At the r²SCAN level, the (211) surface of AlSb [F-43m] (remark: may be polar) shows a surface energy per unit area of 0.90 J m-2.